Computed values

hybrid DFT (HSE06) run on wurtzite gallium(III) nitride, As(N)-Fe(Ga) associate, charge +2, spin 5/2, about Cs symmetry, nucleus: Ga with 4 N at 1.93 to 1.96 Å, 3.27 Å from the atom with the most spin, mean of 4 alike (remark: a state with opposed spins is lower; not HSE06's ground state) finished: ⁶⁹Ga quadrupole coupling constant = -8.23 MHz, quadrupole asymmetry parameter = 0.52, local spin population from Voronoi analysis = 0.010 electrons, s-projected spin magnetization within the atom's PAW sphere = 0.002 electrons, l = 1 component of the spin population in the atom's PAW sphere = 0.005 electrons, atomic d spin population ρd (PAW sphere) = 0.004 electrons